{"formula": "Sn3TeSe5", "sg": "R3", "case": "+1.5% (0001) biaxial strain", "xc": "optPBE-vdW", "lowest zone-centre optic mode frequency (negative when imaginary) [cm^-1]": 51.63}
{"formula": "PbRh5", "sg": "R32", "xc": "DFT (PBEsol)", "bulk modulus B0 [GPa]": 234}
{"formula": "Zr3SSe5", "sg": "P3m1", "case": "+1% (0001) biaxial strain", "xc": "GFN1-xTB (tight binding)", "remark": "doubtful: it relaxed to a cell whose proportions differ from the given one's by over 8%; without LO-TO splitting", "ω_max(Γ) [cm^-1]": 246}
{"formula": "Zn2HgCdSe4", "sg": "P3m1", "case": "at a pressure of 6 GPa", "xc": "r2SCAN meta-GGA", "V/N [Å^3/atom]": 23.7}